DFT results

Measurements on unstrained AlPO4 (phase not stated) find an optical gap of 8.1 eV. Calculations on AlPO4 [P6422] (+2% biaxial strain in the (0001) plane) with HSE06@PBE yield a calculated band gap E$_g$ of 7.39 eV.
Calculations on orthorhombic Ce$_2$O$_2$Cl$_5$ [Cmmm, orthorhombic] with DFT-r2SCAN yield an atomic volume of 27.1 Å³ per atom.
Calculations on rhombohedral AgCN (silver(I) cyanide) [R3m, rhombohedral] ((11-20) biaxial strain, ε = -1%) with r²SCAN+D3(BJ) (remark: doubtful: it relaxed to a cell whose proportions differ from the given one's by over 8%) yield a calculated band gap E$_g$ of 3.04 eV.
With AM05, we obtain for rhombohedral CoHgF$_2$ [R-3m, rhombohedral] (tetrahedral magnetic structure) a net spin moment of 0.00 μ_B/atom.